Simulation summary

* release of N,N'-dimethylacetamidinate from adsorbed Al(Me-amd)(CH3)2 as Me-amd*, leaving Al(CH3)2*, on Al/Rh-terminated RhAl(110), Me-amd: N,N'-dimethylacetamidinate: RPBE//rev-vdW-DF2 (remark: this method puts whole depositions too far uphill) reaction energy (each species adsorbed separately) -0.09 eV
* wurtzite CoO(0001) with 5.7 bridging OH per nm² (a model of cobalt's native oxide), reaction RuCp2 → Ru(C5H5)* + C5H5* (RuCp2 = bis(cyclopentadienyl)ruthenium), 1.40 nm² cell: optB88-vdW//r2SCAN+rVV10 (remark: not checked against measurements; this method nearly closes the oxide's gap) reaction energy (from the separated reactants to the adsorbed products) 0.34 eV
* clean W(110), reaction AlMe2(OiPr) → AlC4H10O* + CH3* (AlMe2(OiPr) = isopropoxodimethylaluminium) at a full inhibitor layer of butanethiol (bound by BuSH → C4H9* + S* + ½ H2; 2.7 per nm²), 1.48 nm² cell: optB88-vdW//r2SCAN+rVV10 (remark: not checked against measurements; the inhibitors move aside, over an unknown barrier) reaction energy (from the separated reactants to the adsorbed products) -1.55 eV
* (2×1)-reconstructed Si(100) carrying one H on every dimer atom, etch step (*Si)SiF3 + HCl(g) → *SiH + SiClF3(g) (HCl breaking the last Si-Si back bond; once the site has reacted with 2 HF), 1.18 nm² cell: ωB97M-V//r2SCAN+rVV10 (remark: not checked against measurements; other bonds change too) reaction energy (from the separated reactants to the adsorbed products, before desorption) -0.40 eV
* *SiBr4 → *SiBr3 + *Br on t-WSi2(112) (tetragonal phase, Si-terminated): r2SCAN+rVV10//rev-vdW-DF2 (remark: not checked against measurements) reaction energy (each species adsorbed separately) -1.83 eV
* the reaction Ru(cymene)(chd)* + O* → Ru(cyclo[CH2CHCHCHCHCH])(cymene)* + OH* on Ru(10-11), chd: 1,3-cyclohexadiene, cymene: p-cymene: rev-vdW-DF2 (remark: this method puts whole depositions too far uphill) reaction energy (each species adsorbed separately) -2.92 eV
* clean amorphous Al2O3, reaction [C4H12NSi]* + Hf(NMe2)4 → NMe2* + [C4H12NSi]Hf(NMe2)3* (Hf(NMe2)4 = tetrakis(dimethylamido)hafnium) at a full inhibitor layer of (dimethylamino)trimethylsilane (bound by SiMe3(NMe2) → SiC4H12N* + CH3*; 0.9 per nm²), 1.11 nm² cell: optB88-vdW//r2SCAN+rVV10 (remark: not checked against measurements; one patch of a glass that a learned potential made) reaction energy (from the separated reactants to the adsorbed products) -1.15 eV
* decomposition of surface-bound CHCHCHCHCC to surface-bound CCHCHCHCC and hydrogen adatom on Cu(111): optB88-vdW//rev-vdW-DF2 (remark: not checked against measurements) reaction energy (each species adsorbed separately) 0.20 eV
* amorphous Si4O5N2 network, reaction Si-N + H2O → Si-OH + H-N of one molecule with one Si-N bond, at one 1.76 Å bond picked as typical, with the attacked Si bonded to 3 O and 1 N, and the leaving N to 3 Si at angles of 111° and 119° to the bond: r2SCAN on r2SCAN+rVV10 geometries (remark: the same calculation in r2SCAN+rVV10 missed its lab check on reaction energies; a learned potential made the glass) reaction energy (from the free gas and the empty glass, negative if favourable) 0.59 eV
* a-SiO2 with a surface OH coverage of 4.1 per nm², reaction O-H* + Hf(NMe2)4 → O-Hf(NMe2)3* + HNMe2 (Hf(NMe2)4 = tetrakis(dimethylamido)hafnium) at a full inhibitor layer of HCOOH (bound by HCOOH + OH* → CHO2* + H2O; 4.1 per nm²), less one molecule per cell,, 1.45 nm² cell: r2SCAN+rVV10 (remark: not checked against measurements; one patch of a glass that a learned potential made; the slab has a lower form) reaction energy (from the separated reactants to the adsorbed products) -2.19 eV, reaction energy (from the separated reactants to the separated products) -1.61 eV
* conversion of surface-bound TiCpCl3 and AlI3 into surface-bound TiCpCl2 and AlClI3 on aluminum-terminated Al3Ti(110): r2SCAN+rVV10//rev-vdW-DF2 (remark: this method puts whole depositions too far uphill; may include the slab's own magnetism; a bond is so stretched that an adsorbate may be little more than its pieces) reaction energy (each species adsorbed separately) -0.15 eV
* conversion of the ring species cyclo[CH2CH2CH2CH2CH]* to cyclo[CH2CH2CH2CHCH]* with release of H* onto Rh(111): r2SCAN+rVV10//rev-vdW-DF2 (remark: not checked against measurements; the slab's lower magnetic state isn't used) reaction energy (each species adsorbed separately) -0.59 eV